PET-OMat-S (machine-learned potential) predicts that neutral V_Ni (site 4 of 7) in orthorhombic CoPdNi14 in Amm2 (pure-element reservoirs, 48-atom supercell) has a formation energy E_f of 1.3 eV.
DFT-HSE06 gives a tetragonal BeSnSb2(110) slab in I-42d (19.2 Å thin film) a calculated Eg of 0.5 eV.
DFT-r2SCAN predicts that monoclinic TiMo3Al12 in Cm (remark: doubtful: the average over energy may be far from the value at the Fermi level itself, and can even change the other way) has a N(E) within ~0.4 eV of EF of 0.361 states/eV per atom.
PET-MAD-S 1.6 (machine-learned potential) predicts that Ga_Si in tetragonal Zr2Ti2GeSi in P4mm (substitution level 1/4) has a ΔE_sub of 0.9 eV.
HSE12s predicts that the (10-11) surface of NiCu2 in P-3m1 (10.2 Å film) (remark: doubtful: the run may have ended in a false, metastable or unconverged electronic or spin state) has a work function Φ of 4.5 eV.
DFT (LDA) predicts that a monoclinic Pd8AgGa2(110) slab in C2/m (3.8 Å thin film) (remark: doubtful: it includes the strain energy of another functional's geometry) has a γ_surf of 2.0 J/m2.
rVV10 predicts that Al_Hf (10-fold site) in tetragonal Hf3Te2 in I4/mmm (Al doping level: 16.7%) has a N(E) within ~0.4 eV of EF of 0.627 states/eV per atom.
DFT-r2SCAN gives neutral V_In (site 1 of 2) in triclinic Pd3InAs in P1 (30-site supercell) a N(E) within ~0.4 eV of EF of 0.409 states/eV per atom.
DFT-PBEsol gives a trigonal La2Pd6Sn(10-10) slab in P-3m1 (9.9 Å thin film) a work function Φ of 3.4 eV.
DFT-HSE06 gives neutral Ga_Al (site 3 of 3) in monoclinic InGa3Al4As8 in C2 (pure-element reservoirs, 32-atom supercell) (remark: doubtful: it includes the strain energy of another functional's geometry) a formation energy E_f of 0.3 eV.
DFT-PBEsol gives monoclinic Ca2MoO5 in C2 a θD from the mean sound velocity of 395.3 K.
DFT-HSE06 gives Br_Te (site 10 of 10) in triclinic Ge2Bi2Te5 in P1 (substitution level 1/20) a calculated largest spacing between adjacent energy levels near the Fermi level of 0.480 eV and a calculated E_gap (HOMO-LUMO) of 0.000 eV.
PET-MAD-S 1.6+D3(BJ) (machine-learned potential) predicts that monoclinic Ca2CdI6 in C2/m (remark: without LO-TO splitting) has an ω_max(Γ) of 212 1/cm.
HSEsol gives neutral V_O (next to 1 Ga and 2 Si) in rhombohedral CuGaSi2O6 in R3 (40-site supercell) a calculated largest spacing between adjacent energy levels near the Fermi level of 2.844 eV and a calculated E_gap (HOMO-LUMO) of 2.844 eV.
DFT-r2SCAN predicts that neutral V_Cu (site 1 of 3) in monoclinic ZrCu7Al5 in C2 (pure-element reservoirs, 26-atom supercell) has a formation energy E_f of 1.6 eV.
DFT-HSE06 gives an orthorhombic NbNi4(001) slab in Imma (18.3 Å thin film) (remark: doubtful: it includes the strain energy of another functional's geometry) a γ_surf of 2.3 J/m2.